CH3CH2I(ads) → C2H5(ads) + I(ads) on Ru(0001) at an I precoverage of 4.9 nm⁻², simulation cell of 1.02 nm² in the surface plane by optB88-vdW//rev-vdW-DF2 (remark: the same calculation in rev-vdW-DF2 missed its lab check on clean surfaces' barriers; further bonds break past the saddle) → energy barrier for the surface reaction from the adsorbed initial state 0.25 eV, activation energy of the reverse reaction from the separately adsorbed products 0.85 eV, ΔETS relative to the clean surface (gas-phase reference for both) 0.78 eV
F-modified m-HfO2(001) with 7.6 nm⁻² bridge-bonded F, after 2:1 F-for-O substitution of 5.7 O nm⁻², reaction O(surface) + F2(g) → 2 F(surface) + 1/2 O2(g), lateral cell area of 1.05 nm² by rev-vdW-DF2//r2SCAN+rVV10 (remark: not checked against measurements; the starting surface has a lower form) → mean differential reaction energy over the range from zero to this coverage -4.31 eV
cubic cobalt in Fm-3m, C-H pair (interstitial C and interstitial H), supercell of 108 sites, d(C–H) = 2.54 Å, 2 host neighbors in common, CN(C–Co) = 6, CN(H–Co) = 6 by r²SCAN (remark: not checked against measurements; r2SCAN overstates cobalt's moment) → binding energy Eb (positive values indicate an attractive interaction) 0.032 eV
Zn on Hf's site near the interface of amorphous HfO2 on amorphous In3GaZn2O8, 2.5 Å into the amorphous HfO2 from interface 2, at a site bonded to 7 O by HSE (remark: one site in one model; a metastable level; this method missed its lab check) → optical (vertical) transition level ε_opt(-1→-2) with respect to the valence band maximum of amorphous In3GaZn2O8 2.40 eV, E(q = -2, geometry of q = -1) − E(q = -2, relaxed geometry) 1.37 eV, total mass-weighted displacement, -1/-2 5.1 amu^½ Å
polar orthorhombic (Pca21) HfO2 with Ca on 6.25% of the cation sites and Ta on 12.5% of the cation sites, stress-free, one quasi-random Hf26Ta4Ca2O64 cell, single domain, axis 1 the long one and 3 along the polarization as counted from fluorite by GGA-PBEsol (remark: not checked against measurements) → d33 piezoelectric coefficient -1.7 pm/V, d31 piezoelectric coefficient -3.1 pm/V, d32 piezoelectric coefficient -1.8 pm/V, d15 piezoelectric coefficient -1.2 pm/V, d24 piezoelectric coefficient 13.3 pm/V, piezoelectric strain coefficient d33,f of a laterally clamped film, along c -3.33 pm/V
cubic Ga3AlP4 in P-43m, Ba on the Al site, ordered phase of the alloy by DD-RSH-CAM → d_min(Ba–P), q = +1 2.81 Å, barium displacement from the lattice site in the +1 charge state 0.91 Å, d_min(Ba–P), q = 0 2.83 Å, barium displacement from the lattice site in the 0 charge state 0.82 Å, d_min(Ba–P), q = -1 2.88 Å, barium displacement from the lattice site in the -1 charge state 0.61 Å
gallium nitride, antisite N on the Ga sublattice, charge +3, Cs symmetry, local vibrational mode: the highest of 6, mainly a stretch of N-N by r²SCAN → KE(defect N)/KE(mode) 0.61, squared amplitude of the normalized mass-weighted eigenvector on one N atom at a distance of 1.31 Å from the defect N 0.34, angle between the c axis and the displacement of the defect N atom 13 °
cubic titanium nitride in Fm-3m, dissolved Rh, chemical potentials bounded by the elemental phases or spontaneous vacancy formation, competing compounds not considered by optB86b-vdW on r2SCAN geometries (remark: the same calculation in r2SCAN missed its lab check) → equilibrium activation energy Q for diffusion via Ti vacancies in the Ti-rich limit, measured from its lowest-energy site 6.20 eV, equilibrium Ea for N-vacancy-assisted diffusion from the ground-state site, Ti-rich 3.32 eV, equilibrium Ea for Ti-vacancy-assisted diffusion from the ground-state site, N-rich 2.60 eV, equilibrium activation energy Q for diffusion via N vacancies in the N-rich limit, measured from its lowest-energy site 9.79 eV
wurtzite-type AlN with calcium substituted on 25% and tin on 25% of the cation sites, unstressed, one Al24Ca12Sn12N48 SQS, uniform polarity inversion across the flat-layer hexagonal state by r²SCAN (remark: not checked against measurements) → polarization reversal barrier 218.1 meV per formula unit, total energy change on polarization reversal with the dopant configuration frozen -2.5 meV per formula unit, half the switched polarization along c 109.2 μC cm⁻²
Al(N(CH3)2)3 adsorbed on Al-terminated θ-CuAl2(001) precovered with 1.1 iPr-amd per nm², 1.83 nm² cell, iPr-amd: N,N'-diisopropylacetamidinate by RPBE//rev-vdW-DF2 (remark: the same calculation in rev-vdW-DF2 missed its lab check on clean surfaces; the surface itself rearranges) → adsorption energy, with more negative values meaning stronger binding -0.11 eV, shift in adsorption energy vs. the clean surface (positive if weaker) 0.97 eV
V adatom on bare RuAl(110) by rev-vdW-DF2 (remark: the same calculation in r2SCAN+rVV10 missed its lab check on metal adatoms; functionals disagree on its spin) → adatom adsorption energy, E_ads = E(slab+atom) − E(slab) − E(atom) -5.295 eV
a-Nb2O5, reaction Nb-O + H2S → Nb-SH + H-O of one molecule with one Nb-O bond, attack at the Nb of one NbO5 unit, 1.83 Å bond picked for low final-state energy, leaving O shared by 2 Nb with a bridging angle of 109° by r2SCAN+rVV10 (remark: a learned potential made the glass; other bonds change too; the attacked bond doesn't fully break) → ZPE correction to the reaction energy (from the gas-phase molecule and pristine glass) 0.16 eV